Calculated properties

amorphous In-Ga-Zn oxide (In:Ga:Zn = 1:1:2), O atom (neighbours Ga at 1.84 Å (which has 4 O), Ga at 1.87 Å (5 O), Zn at 2.02 Å (4 O)), defect-free, quenched sample 4, 1 eV broadening, energy scale calibrated to ZnO's measured peak by r2SCAN with a full core hole (remark: such values missed their lab check; a learned potential made the glass) => oxygen K-edge XAS onset (0.25 Mb cross-section threshold) 532.54 eV, center of mass of the O K-edge XAS spectrum between 528 and 548 eV 538.75 eV, O K-edge XAS peak position (1st of 3 peaks) 534.7 eV, O K-edge XAS peak position (peak 2 of 3) 538.9 eV, O K-edge photoabsorption peak location (no. 3 of 3) 541.7 eV
non-crystalline In–Ga–Zn oxide with [In]:[Ga]:[Zn] = 5:1:3, O atom (neighbours In at 2.04 Å (which has 5 O), In at 2.04 Å (5 O), In at 2.13 Å (6 O); 2.35 Å from the defect) at an O vacancy (charge +2; the missing O was bonded to 3 In and 1 Zn; nearest metals In at 2.3 Å, In at 2.7 Å, Zn at 2.7 Å, In at 2.8 Å and In at 3.4 Å), spectrum broadened by 1 eV, photon energies calibrated using the experimental ZnO peak by LAK with a full core hole on r2SCAN geometries (remark: such values missed their lab check; a learned potential made the glass; includes a lasting rearrangement of the glass) => oxygen K-edge XAS onset (0.25 Mb cross-section threshold) 531.06 eV, center of mass of the O K-edge XAS spectrum between 528 and 548 eV 538.53 eV, O K-edge XAS peak position (1st of 3 peaks) 533.4 eV, O K-edge XAS peak position (peak 2 of 3) 538.9 eV, O K-edge photoabsorption peak location (no. 3 of 3) 545.4 eV
InGaZnO4 (amorphous, low density, 4.75 g/cm³), O atom (of a hydroxyl; neighbours Zn at 2.03 Å (which has 4 O), Zn at 2.09 Å (4 O), In at 2.15 Å (5 O); H at 0.980 Å; 0.98 Å from the defect) at interstitial H (charge +1; as a hydroxyl; nearest metals Zn at 2.4 Å, In at 2.5 Å, Zn at 2.8 Å, Zn at 2.9 Å and Ga at 3.2 Å), spectrum broadened by 1 eV, photon energies calibrated using the experimental ZnO peak by r2SCAN with a full core hole (remark: such values missed their lab check; a learned potential made the glass; includes a lasting rearrangement of the glass) => oxygen K-edge XAS onset (0.25 Mb cross-section threshold) 533.59 eV, center of mass of the O K-edge XAS spectrum between 528 and 548 eV 539.60 eV, O K-edge XAS peak position (1st of 2 peaks) 535.9 eV, O K-edge XAS peak position (peak 2 of 2) 538.5 eV
amorphous In-Ga oxide (In:Ga = 3:1), O atom (neighbours Ga at 1.89 Å (which has 5 O), In at 2.11 Å (6 O), In at 2.15 Å (6 O)), defect-free, quenched sample 1, 1 eV broadening, energy scale calibrated to ZnO's measured peak by LAK with a full core hole on r2SCAN geometries (remark: such values missed their lab check; a learned potential made the glass) => oxygen K-edge XAS onset (0.25 Mb cross-section threshold) 531.61 eV, center of mass of the O K-edge XAS spectrum between 528 and 548 eV 538.41 eV, O K-edge XAS peak position (1st of 2 peaks) 534.1 eV, O K-edge XAS peak position (peak 2 of 2) 537.7 eV
a-In2O3, O atom (neighbours In at 2.18 Å (which has 7 O), In at 2.18 Å (6 O), In at 2.26 Å (5 O), In at 2.28 Å (6 O)), quenched sample no. 2, free of defects, convolved with a 1 eV broadening function, energies calibrated on the observed peak of ZnO by r2SCAN with a full core hole (remark: such values missed their lab check; a learned potential made the glass) => oxygen K-edge XAS onset (0.25 Mb cross-section threshold) 531.49 eV, center of mass of the O K-edge XAS spectrum between 528 and 548 eV 538.15 eV, O K-edge XAS peak position (1st of 2 peaks) 533.1 eV, O K-edge XAS peak position (peak 2 of 2) 536.9 eV
non-crystalline In–Ga–Zn oxide with [In]:[Ga]:[Zn] = 3:1:1, O atom (neighbours In at 2.09 Å (which has 5 O), In at 2.17 Å (5 O), In at 2.19 Å (5 O); 2.44 Å from the defect) at an O vacancy (charge +2; the missing O was bonded to 4 In; nearest metals In at 2.3 Å, In at 2.4 Å, In at 2.5 Å, In at 2.6 Å and In at 3.6 Å), spectrum broadened by 1 eV, photon energies calibrated using the experimental ZnO peak by r2SCAN with a full core hole (remark: such values missed their lab check; a learned potential made the glass) => oxygen K-edge XAS onset (0.25 Mb cross-section threshold) 530.99 eV, center of mass of the O K-edge XAS spectrum between 528 and 548 eV 537.80 eV, O K-edge XAS peak position (1st of 3 peaks) 532.3 eV, O K-edge XAS peak position (peak 2 of 3) 536.5 eV, O K-edge photoabsorption peak location (no. 3 of 3) 545.1 eV
non-crystalline In–Ga–Zn oxide with [In]:[Ga]:[Zn] = 5:1:6, O atom (neighbours Ga at 1.92 Å (which has 4 O), Zn at 2.16 Å (4 O), In at 2.20 Å (5 O), In at 2.25 Å (5 O)), quenched sample no. 2, free of defects, convolved with a 1 eV broadening function, energies calibrated on the observed peak of ZnO by LAK with a full core hole on r2SCAN geometries (remark: such values missed their lab check; a learned potential made the glass) => oxygen K-edge XAS onset (0.25 Mb cross-section threshold) 532.18 eV, center of mass of the O K-edge XAS spectrum between 528 and 548 eV 537.90 eV, E_peak of the O K-edge absorption (single peak) 533.9 eV
amorphous In-Zn-O with In:Zn = 1:1, O atom (neighbours In at 2.02 Å (which has 4 O), In at 2.04 Å (5 O), In at 2.27 Å (6 O)), quenched sample no. 2, free of defects, convolved with a 1 eV broadening function, energies calibrated on the observed peak of ZnO by LAK with a full core hole on r2SCAN geometries (remark: such values missed their lab check; a learned potential made the glass) => oxygen K-edge XAS onset (0.25 Mb cross-section threshold) 530.71 eV, center of mass of the O K-edge XAS spectrum between 528 and 548 eV 538.18 eV, O K-edge XAS peak position (1st of 4 peaks) 532.4 eV, O K-edge XAS peak position (peak 2 of 4) 536.9 eV, O K-edge photoabsorption peak location (no. 3 of 4) 539.0 eV, energy position of peak 4 of 4 in the O K-edge X-ray absorption near-edge structure 546.2 eV
non-crystalline In–Ga–Zn oxide with [In]:[Ga]:[Zn] = 3:1:2, O atom (neighbours Zn at 2.02 Å (which has 4 O), Ga at 2.10 Å (5 O), In at 2.22 Å (6 O), In at 2.24 Å (6 O)), quenched sample no. 2, free of defects, convolved with a 1 eV broadening function, energies calibrated on the observed peak of ZnO by r2SCAN with a full core hole (remark: such values missed their lab check; a learned potential made the glass) => oxygen K-edge XAS onset (0.25 Mb cross-section threshold) 531.83 eV, center of mass of the O K-edge XAS spectrum between 528 and 548 eV 538.11 eV, O K-edge XAS peak position (1st of 3 peaks) 533.5 eV, O K-edge XAS peak position (peak 2 of 3) 537.2 eV, O K-edge photoabsorption peak location (no. 3 of 3) 540.5 eV
non-crystalline In–Ga–Zn oxide with [In]:[Ga]:[Zn] = 2:1:2, O atom (neighbours Zn at 1.96 Å (which has 4 O), In at 2.08 Å (5 O), In at 2.09 Å (6 O); 3.01 Å from the defect) at an O vacancy (charge 0; the missing O was bonded to 1 In and 2 Ga; nearest metals Ga at 1.6 Å, Ga at 1.6 Å, In at 2.7 Å, Ga at 3.2 Å and Zn at 3.3 Å), spectrum broadened by 1 eV, photon energies calibrated using the experimental ZnO peak by r2SCAN with half a core hole (remark: such values missed their lab check; a learned potential made the glass) => oxygen K-edge XAS onset (0.25 Mb cross-section threshold) 530.95 eV, center of mass of the O K-edge XAS spectrum between 528 and 548 eV 538.45 eV, O K-edge XAS peak position (1st of 2 peaks) 533.9 eV, O K-edge XAS peak position (peak 2 of 2) 537.9 eV
a-Ga2O3, O atom (neighbours Ga at 1.88 Å (which has 5 O), Ga at 1.92 Å (4 O), Ga at 1.99 Å (6 O)), quenched sample no. 4, free of defects, convolved with a 1 eV broadening function, energies calibrated on the observed peak of ZnO by LAK with a full core hole on r2SCAN geometries (remark: such values missed their lab check; a learned potential made the glass) => oxygen K-edge XAS onset (0.25 Mb cross-section threshold) 532.50 eV, center of mass of the O K-edge XAS spectrum between 528 and 548 eV 539.09 eV, O K-edge XAS peak position (1st of 4 peaks) 535.2 eV, O K-edge XAS peak position (peak 2 of 4) 538.2 eV, O K-edge photoabsorption peak location (no. 3 of 4) 540.2 eV, energy position of peak 4 of 4 in the O K-edge X-ray absorption near-edge structure 547.0 eV
amorphous In-Zn-O with In:Zn = 1:3, O atom (neighbours Zn at 1.91 Å (which has 3 O), Zn at 2.06 Å (5 O), Zn at 2.13 Å (5 O), In at 2.16 Å (5 O)), quenched sample no. 4, free of defects, convolved with a 1 eV broadening function, energies calibrated on the observed peak of ZnO by r2SCAN with a full core hole (remark: such values missed their lab check; a learned potential made the glass) => oxygen K-edge XAS onset (0.25 Mb cross-section threshold) 531.86 eV, center of mass of the O K-edge XAS spectrum between 528 and 548 eV 538.26 eV, O K-edge XAS peak position (1st of 4 peaks) 533.1 eV, O K-edge XAS peak position (peak 2 of 4) 535.5 eV, O K-edge photoabsorption peak location (no. 3 of 4) 537.6 eV, energy position of peak 4 of 4 in the O K-edge X-ray absorption near-edge structure 543.6 eV
amorphous In-Ga-Zn oxide (In:Ga:Zn = 1:2:1), O atom (neighbours Ga at 1.91 Å (which has 5 O), Zn at 2.00 Å (4 O), In at 2.08 Å (5 O), Zn at 2.27 Å (5 O)), defect-free, quenched sample 3, 1 eV broadening, energy scale calibrated to ZnO's measured peak by LAK with a full core hole on r2SCAN geometries (remark: such values missed their lab check; a learned potential made the glass) => oxygen K-edge XAS onset (0.25 Mb cross-section threshold) 532.13 eV, center of mass of the O K-edge XAS spectrum between 528 and 548 eV 538.21 eV, E_peak of the O K-edge absorption (single peak) 536.6 eV
amorphous In-Ga-Zn oxide (In:Ga:Zn = 1:3:6), O atom (neighbours Ga at 1.93 Å (which has 4 O), Zn at 2.00 Å (4 O), Zn at 2.00 Å (4 O), In at 2.51 Å (5 O); 2.87 Å from the defect) at an O vacancy (charge +2; the missing O was bonded to 1 In and 2 Zn; nearest metals In at 2.3 Å, Zn at 2.6 Å, Zn at 2.9 Å, Zn at 2.9 Å and Zn at 3.1 Å), 1 eV broadening, energy scale calibrated to ZnO's measured peak by r2SCAN with a full core hole (remark: such values missed their lab check; a learned potential made the glass) => oxygen K-edge XAS onset (0.25 Mb cross-section threshold) 531.83 eV, center of mass of the O K-edge XAS spectrum between 528 and 548 eV 538.16 eV, O K-edge XAS peak position (1st of 2 peaks) 535.6 eV, O K-edge XAS peak position (peak 2 of 2) 541.4 eV
non-crystalline In–Ga–Zn oxide with [In]:[Ga]:[Zn] = 4:2:3, O atom (neighbours Ga at 1.80 Å (which has 4 O), Ga at 1.83 Å (4 O), In at 2.17 Å (6 O)), quenched sample no. 2, free of defects, convolved with a 1 eV broadening function, energies calibrated on the observed peak of ZnO by r2SCAN with half a core hole (remark: such values missed their lab check; a learned potential made the glass) => oxygen K-edge XAS onset (0.25 Mb cross-section threshold) 532.91 eV, center of mass of the O K-edge XAS spectrum between 528 and 548 eV 539.23 eV, O K-edge XAS peak position (1st of 3 peaks) 536.6 eV, O K-edge XAS peak position (peak 2 of 3) 538.5 eV, O K-edge photoabsorption peak location (no. 3 of 3) 546.7 eV
non-crystalline In–Ga–Zn oxide with [In]:[Ga]:[Zn] = 1:3:2, O atom (of a hydroxyl; neighbours Ga at 1.89 Å (which has 4 O), Zn at 2.10 Å (4 O); H at 0.970 Å; 0.97 Å from the defect) at interstitial H (charge +1; as a hydroxyl; nearest metals Ga at 2.3 Å, Zn at 2.4 Å, Ga at 3.3 Å, Zn at 3.3 Å and Zn at 3.4 Å), spectrum broadened by 1 eV, photon energies calibrated using the experimental ZnO peak by LAK with a full core hole on r2SCAN geometries (remark: such values missed their lab check; a learned potential made the glass) => oxygen K-edge XAS onset (0.25 Mb cross-section threshold) 533.42 eV, center of mass of the O K-edge XAS spectrum between 528 and 548 eV 539.11 eV, O K-edge XAS peak position (1st of 2 peaks) 535.4 eV, O K-edge XAS peak position (peak 2 of 2) 542.2 eV